{"compound": "LaYTa2O8", "space_group": "P2", "method": "vdW-DF-cx", "hole mass (harmonic mean over directions) [m_e]": 2.286}
{"compound": "ordered Si0.5Ge0.5", "space_group": "Imm2", "system": "+0.8% [100] uniaxial strain", "method": "GFN1-xTB (tight binding)", "remark": "doubtful: the gap is so narrow that the bands may be inverted", "hole mass (harmonic mean over directions) [m_e]": 0.184}
{"compound": "CdInAlSe4", "system": "2D slab", "method": "PBE+D3(BJ)", "hole mass (harmonic mean over directions) [m_e]": 0.593}
{"compound": "Li2TaNbO6", "space_group": "R3", "system": "(0001) in-plane biaxial strain of +2%, no out-of-plane cell relaxation", "method": "DFT-PBEsol", "hole mass (harmonic mean over directions) [m_e]": 1.973}
{"compound": "MgZnNBr", "space_group": "R3m", "system": "at 1.5 GPa", "method": "RPBE+D3", "remark": "doubtful", "hole mass (harmonic mean over directions) [m_e]": 0.648}
{"compound": "Al7P3Sb4", "space_group": "R3m", "method": "DFT-PBEsol", "hole mass (harmonic mean over directions) [m_e]": 0.263}
{"compound": "SiGe5N8", "space_group": "Pm", "system": "-1.2% biaxial strain in the (001) plane", "method": "DFT (LDA)", "remark": "doubtful", "hole mass (harmonic mean over directions) [m_e]": 8.873}
{"compound": "ordered In0.5Al0.5Sb", "space_group": "Cm", "method": "DFT-PBEsol", "hole mass (harmonic mean over directions) [m_e]": 0.095}
{"compound": "Al3V3N8", "space_group": "Pm", "method": "DFT-PBEsol", "hole mass (harmonic mean over directions) [m_e]": 2.655}
{"compound": "ordered Ga0.5Al0.5N", "space_group": "P3m1", "system": "(0001) in-plane biaxial strain of +1%, no out-of-plane cell relaxation", "method": "DFT (r2SCAN)", "hole mass (harmonic mean over directions) [m_e]": 1.550}
{"compound": "ordered Hf0.25Zr0.75S2", "space_group": "I-42m", "system": "at a pressure of 1.5 GPa", "method": "revPBE", "hole mass (harmonic mean over directions) [m_e]": 0.455}
{"compound": "Cu2AlGaO4", "space_group": "P312", "method": "DFT-PBEsol", "remark": "doubtful", "hole mass (harmonic mean over directions) [m_e]": 3.930}